DFT results

| compound | symmetry | functional | calculated maximum bandgap in the neighbourhood of the Fermi energy [eV] | calculated energy separation between the highest filled and lowest empty states [eV] |
|---|---|---|---|---|
| MoSeTe | Imm2 | LDA | 0.723 | 0.723 |